DFT results

At the r²SCAN+rVV10 level, the (101) surface of tetragonal HfCu4Te4 (#121) shows a surface formation energy of 0.58 J m⁻².
According to r2SCAN meta-GGA, the (101) surface of RhGa3 (P42/mnm) has a surface formation energy of 1.03 J m⁻².